With PBE0-D3(BJ)/SMD//B3LYP-D4 with no outer waters, we obtain for the ligand exchange reaction [GeCl(H2O)2]⁺ + Cl⁻ → [GeCl2(H2O)] + H2O in water (remark: the same calculation in ωB97M-V/SMD missed its lab check; the method's mean absolute error on like measurements is 10.0 log units) a log K for binding at 25 °C of 13.4.
Calculations on I transfer from adsorbed MoO2I to the Mo/Si-terminated tetragonal MoSi2(110) surface to give MoO2* and I* with r2SCAN+rVV10//rev-vdW-DF2 (remark: this method puts whole depositions too far uphill) yield a ΔrE for separately adsorbed species of 0.17 eV.
Calculations on a-In-Sn-Zn-O (In:Sn:Zn = 1:1:1) containing an H_i defect (150-atom model no. 6, EF = E_CBM, chemical potential from ½H2) with DFT-r2SCAN (remark: a learned potential made the glass; the activation energy is too high, to judge by measurements on In-Ga-Zn oxides) yield an E_form,min + E_mig (long-range), charge +1 of -0.11 eV.
Calculations on an O atom (bonded to 2 In and 1 Ga; 3.98 Å from the defect) at an O vacancy holding one H (charge -1; as H on metal; the missing O was bonded to 3 In and 1 Ga; nearest metals Ga at 1.8 Å, In at 2.2 Å, In at 2.4 Å, In at 2.5 Å and Ga at 3.4 Å) in amorphous 2:1:2 indium-gallium-zinc oxide with DFT-r2SCAN (remark: such values missed their lab check; a learned potential made the glass; it may ionize in a larger cell; metals trap two of the electrons, and in HSE06 such forms are almost never as stable as charge +1) yield a NQCC C_Q for ¹⁷O of 5.96 MHz and a quadrupolar asymmetry parameter ηQ of 0.15.
Calculations on a free-standing (100) nanofilm (thickness 1.84 nm) of NbP (I41md) (11-layer slab) with DFT-r2SCAN (remark: magnetic here, unlike the bulk, perhaps spuriously; functionals differ widely on its moments) yield a largest local magnetic moment on any atom of 0.52 Bohr magnetons, a lowest signed atom-resolved magnetic moment (positive along the largest moment) of -0.09 Bohr magnetons and a Σμ_i over all atoms in the 44-atom cell of 0.94 Bohr magnetons.
Calculations on the reaction Al* + 3 F* + 3 CH3SH(g) → Al vacancy + Al(SCH3)3(g) + 3 HF(g) at a top Al atom (originally bonded to 5 F) on α-AlF3(01-12), 5c site (in-plane supercell area: 1.92 nm2) with RPBE//r2SCAN+rVV10 (remark: r2SCAN+rVV10 missed its lab check on which materials etch) yield an overall reaction energy, normalised to the number of atoms removed of 5.46 eV.
With HSE06 on r2SCAN geometries, we obtain for an O atom (neighbours Ga at 1.84 Å (which has 5 O), In at 2.09 Å (4 O), In at 2.17 Å (5 O); 2.44 Å from the defect) at an O vacancy holding two H (charge 0; as two H on metals; the missing O was bonded to 2 In and 1 Ga; nearest metals Ga at 1.9 Å, In at 2.0 Å, In at 2.1 Å, In at 3.4 Å and In at 3.8 Å) in amorphous In-Ga mixed oxide with a molar In-to-Ga ratio of 2:1 (remark: such values missed their lab check; a learned potential made the glass; the structure isn't a minimum in HSE06; includes a lasting rearrangement of the glass) a NQCC C_Q for ¹⁷O of 4.52 MHz and a quadrupolar asymmetry parameter ηQ of 0.28.
With harmonic transition-state theory on rev-vdW-DF2, we obtain for Si2H6(a) → SiH3SiH2(a) + H(a) on the Rh(211) surface with a preadsorbed chlorine density of 5.6 atoms/nm² (periodic surface cell of 1.07 square nanometres) (remark: this method missed its lab check on clean surfaces' barriers; an adsorbed state may be short-lived; only a state on top of the layer, and a chemisorbed one may have been missed; it may split as it lands; the saddle has no imaginary mode on a rigid slab; the saddle is mainly another motion than the bond's breaking) a log10 kf(200 °C) in s⁻¹ of 10.8, a log10 kf(300 °C) in s⁻¹ of 10.9 and a log10 kf(400 °C) in s⁻¹ of 11.1.
Calculations on an H atom (of a hydroxyl; nearest O at 1.003 and 1.61 Å; its O has Ga at 1.85 Å (which has 5 O), Ga at 2.01 Å (6 O)) at interstitial H (charge -1; as a hydroxyl; nearest metals Ga at 2.4 Å, Ga at 2.5 Å, Ga at 2.7 Å, Ga at 3.3 Å and Ga at 3.3 Å) in Ga2O3 (amorphous) with HSE06 on r2SCAN geometries (remark: such values missed their lab check, which had only other elements; a learned potential made the glass; metals trap two of the electrons; includes a lasting rearrangement of the glass) yield a nuclear quadrupole coupling constant C_Q of ²H of 0.180 MHz and a quadrupolar asymmetry parameter ηQ of 0.13.
Calculations on Al on Si's site next to interstitial C in 4H-SiC (P63mc) (4H polytype, charge +3, Cs symmetry, local vibrational mode: the highest of 7 found about its light atoms, an asymmetric C-C-C stretch) with DFT-r2SCAN (remark: further local modes may be missing) yield a mode kinetic energy fraction on the defect C of 0.65, a fractional contribution to the mode kinetic energy from one C neighbor 1.32 Å from the defect's C of 0.24, a fractional contribution to the mode kinetic energy from one C neighbor 1.35 Å from the defect's C of 0.10 and a vibration angle of the defect's C atom with respect to the c-axis of 36 °.
Calculations on CH3CH(CH3)OH adsorbed on Mo(110) with a precoverage of 1.7 C6H6 nm⁻² (periodic surface cell of 1.75 square nanometres) with optB88-vdW//rev-vdW-DF2 (remark: the same calculation in rev-vdW-DF2 missed its lab check on clean surfaces) yield an E_ads (negative if bound) of -0.93 eV.
With DFT-HSE06, we obtain for I incorporated on the S sublattice in 3R-MoS2 (at the 3a Wyckoff position, CN = 3 (Mo), d_avg = 2.40 Å, Δμi = 0 for all exchanged species, referenced to the pure elements) (remark: not checked against measurements) an E_form (EF at midgap) of 2.27 eV, a thermodynamically stable charge state at EF = E_VBM + Eg/2 of 1 e, a defect formation energy at the valence band maximum (q = +1) of 1.63 eV, a defect formation energy at the valence band maximum (q = 0) of 2.55 eV and a defect formation energy at the valence band maximum (q = -1) of 3.78 eV.
With DFT-HSE06, we obtain for a near-interface O vacancy in a-SiO2/β-Ga2O3(010) (2.4 Å from interface 1 on the β-Ga2O3 side, 4-fold Ga-coordinated site) (remark: one site in one model) a net magnetic moment (spin only) in charge state +2 of 0.00 Bohr magnetons and a nearest Ga–Ga spacing across the vacancy for q = +2 of 3.22 Å.
Calculations on Cr segregated to the coincidence interface between Ru(0001) and O-terminated alpha-quartz SiO2(0001) (interfacial solute density of one atom per 0.82 nm², 13:4 surface cells in coincidence at 13.9°, SiO2 side strained by -0.9% and -0.9%) with DFT-PBEsol (remark: not checked against measurements; an idealized interface, with no sites tried inside the SiO2) yield an E_seg at the most favorable segregation site, relative to a substitutional site in bulk Ru (negative if bound) of -0.90 eV.
Calculations on an In atom (with a share of the trapped electrons; neighbours O at 2.10, 2.14 and 2.30 Å; nearest metal Zn at 2.93 Å; 1.77 Å from the defect) at an O vacancy (charge 0; the missing O was bonded to 1 In and 3 Zn; nearest metals In at 1.8 Å, Zn at 1.9 Å, Zn at 2.1 Å, Zn at 2.7 Å and Zn at 3.7 Å) in amorphous 5:1:6 indium-gallium-zinc oxide with LAK on r2SCAN geometries (remark: such values missed their lab check, which had only other elements; a learned potential made the glass; the sign means little, as η is near 1) yield a C_Q (e²qQ/h) of ¹¹⁵In of -313 MHz and a quadrupolar asymmetry parameter ηQ of 0.89.
Calculations on an O atom (neighbours Ga at 1.91 Å (which has 5 O), In at 2.07 Å (5 O), In at 2.15 Å (6 O)) in amorphous 3:1:1 indium-gallium-zinc oxide (pristine, quenched model 5, 1 eV broadening, energies calibrated against the measured ZnO peak) with LAK with a full core hole on r2SCAN geometries (remark: such values missed their lab check; a learned potential made the glass) yield an oxygen K-edge XAS onset (0.25 Mb cross-section threshold) of 531.42 eV, an absorption-weighted mean photon energy ⟨E⟩ at the O K edge from 528 to 548 eV of 538.47 eV, an O K-edge XANES peak energy (peak 1 of 5) of 532.9 eV, a position of the 2nd of 5 oxygen K-edge absorption peaks of 535.1 eV, an E_peak (O K-edge absorption, peak 3 of 5) of 536.8 eV and an O K-edge XAS peak position (4th of 5 peaks) of 539.6 eV.
Calculations on the gas-phase ligand exchange SiF4 + Si(CH3)3(N(CH3)2) → SiF3N(CH3)2 + SiF(CH3)3 with ωB97M-V//ωB97X-D3(BJ) yield a ratio of the Eckart tunneling-corrected to the uncorrected rate constant for the highest TS at 100 °C of 1, a ratio of the Eckart tunneling-corrected to the uncorrected rate constant for the highest TS at 200 °C of 1, a ratio of the Eckart tunneling-corrected to the uncorrected rate constant for the highest TS at 300 °C of 1 and a ratio of the Eckart tunneling-corrected to the uncorrected rate constant for the highest TS at 400 °C of 1.
With DFT-r2SCAN, we obtain for a Ga atom (bonded to 5 O; 3.71 Å from the defect) at an O vacancy (charge +2; the missing O was bonded to 2 In and 2 Ga; nearest metals In at 2.0 Å, Ga at 2.3 Å, Ga at 2.4 Å, In at 2.5 Å and In at 3.5 Å) in amorphous In-Ga mixed oxide with a molar In-to-Ga ratio of 1:2 (remark: such values missed their lab check; a learned potential made the glass) a ⁷¹Ga QCC (C_Q) of -11.7 MHz and a quadrupolar asymmetry parameter ηQ of 0.45.
With DFT-r2SCAN, we obtain for Sc incorporated on the Nb sublattice in CNb (Fm-3m) (chemical-potential range limited by precipitation of the pure elements or by vacancies forming spontaneously, without other compounds as competing phases) (remark: not checked against measurements) a heat of solution of bulk scandium at the Nb-rich limit of -2.25 eV and a heat of solution of bulk scandium at the C-rich limit of -2.32 eV.
With PBE0-D3(BJ)/SMD//B3LYP-D4, we obtain for H3O⁺-assisted hydrolysis of Ge(SiH3)3–OH (a cluster mimicking SiGe) at the Ge–O bond in water (3 added explicit waters, c(etchant) = 1 mol/L, along the associative path) (remark: this method missed its lab check; the change with temperature is unreliable) a log10 of the per-bond transition state theory rate in s⁻¹ at 80 °C in 1 M etchant of 6.0 and a log10 of the per-bond transition state theory rate in s⁻¹ at 160 °C in 1 M etchant of 5.6.
Calculations on an O atom (bonded to 4 In; to 3 In without the defect; 2.77 Å from the defect) at an O vacancy holding one H (charge +1; as H on metal; the missing O was bonded to 3 In; nearest metals In at 2.0 Å, In at 2.0 Å, In at 2.2 Å, Zn at 3.3 Å and In at 3.6 Å) in amorphous In-Zn mixed oxide with a molar In-to-Zn ratio of 5:1 with DFT-r2SCAN (remark: such values missed their lab check; a learned potential made the glass; the sign means little, as η is near 1) yield a NQCC C_Q for ¹⁷O of -2.35 MHz and a quadrupolar asymmetry parameter ηQ of 0.99.
Calculations on Ir adatom on a free-standing 1T-PtSe2 monolayer with a nearest-neighbour Se divacancy across the layer, one vacancy in the top and one in the bottom face with HSE06+rVV10 on r2SCAN+rVV10 geometries (remark: not checked against measurements; leaving the opening costs more; a lower state that displaces an atom of the sheet isn't counted) yield a penetration barrier through the sheet from the most stable site of 1.36 eV.
Calculations on Rh incorporated on the Ti sublattice in rutile O2Ti (P42/mnm) (charge +1, spin 1, about Cs symmetry, nucleus: O with 1 Rh at 1.82 Å and 2 Ti at 2.15 to 2.16 Å, 1.82 Å from the atom with the most spin) with DFT-HSE06 yield a smallest-magnitude principal value of the ¹⁷O hyperfine tensor of -9.02 MHz, a principal component of A(¹⁷O) with the second-largest magnitude of 18.9 MHz, a largest-magnitude principal value of the ¹⁷O hyperfine tensor of -57.8 MHz and an A_iso^core(¹⁷O) of 29.6 MHz.
Calculations on the reaction TiO(CH3CH(CH3)O)3* → Ti(CH3CH(CH3)O)3* + O* on N/Ti-terminated TiN(100) with rev-vdW-DF2 (remark: this method puts whole depositions too far uphill) yield a ΔrE for separately adsorbed species of 1.89 eV.